Calculated properties

## Ge, substitutional Zn atom (Zn_Ge), 1 in 54
r2SCAN results
DOS within ~0.4 eV of EF: 0.097 states/eV per atom

## monoclinic Pt4Ni2GeSi2 (Pm, #6), substitutional Sb on the Si site (Sb_Si) (site 2 of 2), 1 in 8
PBEsol results
substitutional energy: 2.04 eV

## Ta5Ti3C8 (C222)
PBEsol results
DOS within ~0.4 eV of EF: 0.298 states/eV per atom

## triclinic Sr3CuSn3 (P-1, #2)
r2SCAN results
lattice parameter a: 4.866 Å
b lattice parameter: 6.361 Å
c: 15.09 Å

## trigonal KNaGe2As2 (P3m1, #156)
TASK results
harmonic mean of the directional hole effective masses: 0.545 mₑ

## trigonal YCuIn (P31m, #157), substitutional Fe on the Cu site (Fe_Cu) (next to 3 In and 6 Y), 1 in 9
r2SCAN results
substitutional energy: 1.13 eV

## GaI2 (C2/m), neutral Ga-on-I antisite (2-fold site), 24-atom cell
HISS results
calculated width of the largest electronic gap close to EF: 1.339 eV
calculated energy of the lowest unoccupied state relative to the highest occupied state: 1.339 eV

## Hg4S3Te (Pm)
r2SCAN results
lattice parameter a: 7.053 Å
b lattice parameter: 4.302 Å
c: 7.450 Å
theoretical density: 7.539 g cm⁻³
mean nearest-neighbour distance: 2.594 Å
avg. distance from Te to its 4 NNs: 2.795 Å

## rock-salt TiC, substitutional Ge on the Ti site (Ge_Ti), 1 in 16
r²SCAN-L results
substitutional energy: 6.14 eV

## monoclinic Mg5CdSe6 (C2/m, #12)
PBEsol results
volume per atom: 20.6 Å3/atom

## trigonal Ga2Al4N3As3 (P3m1, #156), neutral N vacancy (V_N) (next to 4 Al), 36-atom cell
r2SCAN results
average outward relaxation of the first-neighbor shell around the defect: 0.056 Å
maximum host-atom displacement: 0.551 Å

## tetragonal Ba2SrCa (P4mm, #99), (110) facet, 13.5 Å film
r2SCAN results
calculated band gap Eg: 0.00 eV

## monoclinic HfTaTe2Se2 (P2/m, #10)
LDA results
calculated band gap Eg: 0.00 eV

## tetragonal LiSr2RuO6 (I4/m, #87), (100) facet, 5.4 Å film
LDA results
net magnetization: 0.10 Bohr magnetons per atom

## tetragonal NiAl5 (P4/mmm, #123), (110) facet, 7.9 Å film
PBEsol results
remark: doubtful
DOS within ~0.2 eV of EF: 0.454 states/eV per atom

## tetragonal Al2SnTe (I-42d, #122)
HSE06 results
formation enthalpy: -0.18 eV per atom